We ran hybrid DFT (HSE06) on Y3Al2InN6 (space group C2/m) (remark: without LO-TO splitting) and found that its ω_max(Γ) is 698 cm-1.
When Hf2GaSi3 (space group R-3m) is calculated with DFT-PBEsol (remark: without LO-TO splitting), the ω_max(Γ) is 411 cm-1.
When ScNi4In (space group Cmmm) is calculated with DFT (r2SCAN) (remark: without LO-TO splitting), the ω_max(Γ) is 347 cm-1.
We ran rVV10 on Hf3Se2 (space group I4/mmm) (+1% uniaxial strain along [110]) (remark: without LO-TO splitting) and found that its ω_max(Γ) is 186 cm-1.
We ran PET-OMat-S (machine-learned potential) on SrMgZnGa2 (space group I-4m2) (P = 2 GPa) (remark: without LO-TO splitting) and found that its ω_max(Γ) is 244 cm-1.
We ran DFT-PBEsol on NbVPt8 (space group Cmmm) (using the NbVAu8 cell parameters) (remark: without LO-TO splitting) and found that its ω_max(Γ) is 208 cm-1.
When ordered Sn0.375Si0.125Ge0.5 (space group Amm2) is calculated with GFN1-xTB (tight binding) (remark: without LO-TO splitting), the ω_max(Γ) is 354 cm-1.
We ran DFT-PBEsol on VTiGe (space group P-62m) (remark: without LO-TO splitting) and found that its ω_max(Γ) is 365 cm-1.
We ran DFT (r2SCAN) on BaCaMo4O8 (space group Amm2) (+1.2% uniaxial strain along [001]) (remark: without LO-TO splitting) and found that its ω_max(Γ) is 610 cm-1.
We ran DFT (r2SCAN) on Cs3F2Cl (space group P-3m1) (remark: without LO-TO splitting) and found that its ω_max(Γ) is 206 cm-1.
When NbRuZn (space group P63/mmc) is calculated with DFT-PBEsol (remark: without LO-TO splitting), the ω_max(Γ) is 272 cm-1.
When CaLa2Te3 (space group P-3m1) (under +3.6% shear between [0001] and [1-100]) is calculated with PET-OMat-S (machine-learned potential) (remark: without LO-TO splitting), the ω_max(Γ) is 180 cm-1.